[PBEsol] MgNi2In [P63/mmc], (10-10) surface, 11.1 Å film: electronic DOS in a window of about ±0.2 eV centered on the Fermi energy = 0.710 states/eV per atom
[SG4] Ca-La-Zn compound CaLaZn [I4mm], (1 1 0) slab, 12.7-Å-thick slab: electronic DOS in a window of about ±0.2 eV centered on the Fermi energy = 1.060 states/eV per atom
[PBEsol] magnesium platinum palladium germanide (MgPtPdGe) [F4̄3m], (1 1 0) slab, 4.4-Å-thick slab: electronic DOS in a window of about ±0.2 eV centered on the Fermi energy = 0.609 states/eV per atom
[r²SCAN] Mg-Pd-Au compound Mg₂PdAu₈ [C2/m], (0 0 1) slab, 12.4-Å-thick slab: electronic DOS in a window of about ±0.2 eV centered on the Fermi energy = 0.282 states/eV per atom
[HSE06] NbMnAs [P-62m] (remark: not the ground state): electronic DOS in a window of about ±0.2 eV centered on the Fermi energy = 0.411 states/eV per atom, spin polarization around the Fermi energy = -23.18 %, largest atomic spin magnetic moment = 3.681 μB
[HISS] Zr5TaZn4 [P4/mmm], (110) surface, 9.4 Å film: electronic DOS in a window of about ±0.2 eV centered on the Fermi energy = 0.653 states/eV per atom
[HSE06] scandium aluminum germanide (ScAlGe) [Cmcm], (0 1 0) slab, 19.6-Å-thick slab: electronic DOS in a window of about ±0.2 eV centered on the Fermi energy = 0.246 states/eV per atom
[HSE06] Zr-Co-Sn compound Zr₂Co₂Sn [Cmmm], (1 0 0) slab, 7.8-Å-thick slab: electronic DOS in a window of about ±0.2 eV centered on the Fermi energy = 0.461 states/eV per atom